We ran r2SCAN on HSE06 geometries on Cl on C's site next to Ti on Si's site in 4H-SiC (P63mc) (4H polytype, charge 0, spin 1/2, on the quasi-cubic site of C and the quasi-cubic site of Si, about Cs symmetry, nucleus: C with 3 Si at 1.83 to 1.84 Å and 1 Ti at 2.03 Å, 2.03 Å from the atom with the most spin, mean of 2 alike) (remark: the ground state is unsure; in a test radical the isotropic part was over 25% off the all-electron value) and found that its ¹³C Fermi contact term a is -5.60 MHz and its anisotropic ¹³C HFC A_aniso (A∥ = A_iso + 2A_aniso) is 2.49 MHz. We ran DD-PBE0 on HSE06 geometries on W_C in C (Fd-3m) (charge 0, spin 1, about Td symmetry, nucleus: C with 4 C at 1.53 to 1.55 Å, 4.38 Å from the atom with the most spin, mean of 12 alike) and found that its ¹³C Fermi contact term a is 1.03 MHz, its anisotropic ¹³C HFC A_aniso (A∥ = A_iso + 2A_aniso) is 0.22 MHz and its site spin magnetisation (Voronoi-cell integration) is 0.001 electrons.